First-principles data

According to DFT (r2SCAN), the lithium dysprosium yttrium sulfide Li3DyY2S6 (#12) has a nearest neighbours (Dy–S) of 2.73 Å, a nearest neighbours (Li–S) of 2.73 Å and a nearest neighbours (Y–S) of 2.73 Å.
According to r²SCAN+U, TlCaUCl6 (P-31c) has a nearest neighbours (Ca–Cl) of 2.74 Å, a nearest neighbours (U–Cl) of 2.78 Å and a nearest neighbours (Tl–Cl) of 3.23 Å.
At the DFT (r2SCAN) level, the barium bismuth osmium oxide BaBiOsO6 (#149) shows a nearest neighbours (Os–O) of 1.90 Å, a nearest neighbours (Bi–O) of 2.26 Å and a nearest neighbours (Ba–O) of 2.70 Å.
At the DFT (r2SCAN) level, intermetallic BaAgIn2Sn (#107) shows a nearest neighbours (Ag–Sn) of 2.79 Å, a nearest neighbours (Ag–In) of 2.85 Å and a nearest neighbours (Ba–Sn) of 3.65 Å.
According to DFT (r2SCAN), the copper zinc oxide Cu2ZnO4 (#156) has a nearest neighbours (Cu–O) of 1.91 Å and a nearest neighbours (Zn–O) of 1.93 Å.
At the DFT (r2SCAN) level, intermetallic Ti4Mo3Pd (#47) shows a nearest neighbours (Ti–Mo) of 2.66 Å and a nearest neighbours (Ti–Pd) of 2.73 Å.
At the DFT (r2SCAN) level, CuAg4Au4 (I4/mmm) shows a nearest neighbours (Ag–Ag) of 2.79 Å and a nearest neighbours (Cu–Au) of 2.80 Å.
At the DFT (r2SCAN) level, the barium germanide BaGe2 (#212) shows a nearest neighbours (Ge–Ge) of 2.56 Å and a nearest neighbours (Ba–Ge) of 3.43 Å.